{"formula": "V₄SiAs₄", "sg": "No. 59", "xc": "r²SCAN+rVV10", "E_f [eV/atom]": -0.53}
{"formula": "wurtzite ZnO", "sg": "P63mc", "xc": "r²SCAN+rVV10", "E_f [eV/atom]": -1.67, "experiment": "formation enthalpy -83.2 kcal/mol, or -1.8 eV/atom (wurtzite)"}
{"formula": "MnPd₃Au₅ intermetallic", "sg": "No. 44", "xc": "r2SCAN", "E_f [eV/atom]": -0.22}
{"formula": "FeBi intermetallic", "sg": "No. 2", "xc": "r²SCAN+rVV10", "E_f [eV/atom]": 0.07}
{"formula": "BaGa₃SbO₅", "sg": "No. 5", "xc": "r2SCAN", "E_f [eV/atom]": -2.03}
{"formula": "ScAg₃Sb₂ (scandium silver antimonide)", "sg": "No. 129", "xc": "r²SCAN+rVV10", "E_f [eV/atom]": -0.34}
{"formula": "RbBaAs (rubidium barium arsenide)", "sg": "No. 216", "xc": "r2SCAN", "E_f [eV/atom]": -0.90}
{"formula": "ZnFeAl₂Te₆ (zinc iron aluminum telluride)", "sg": "No. 1", "case": "no spin", "xc": "r²SCAN+rVV10", "E_f [eV/atom]": -0.17}
{"formula": "Cu₂CoSe₃ (copper cobalt selenide)", "sg": "No. 194", "xc": "r²SCAN+rVV10", "E_f [eV/atom]": -0.24}
{"formula": "Zn11CoMo12O48", "sg": "C2", "xc": "r²SCAN+U", "E_f [eV/atom]": -1.82}
{"formula": "Cu₂OF₂", "sg": "No. 15", "xc": "r²SCAN+rVV10", "E_f [eV/atom]": -1.44}
{"formula": "NiAl₃Ge₃ (nickel aluminum germanide)", "sg": "No. 164", "xc": "r2SCAN", "E_f [eV/atom]": -0.22}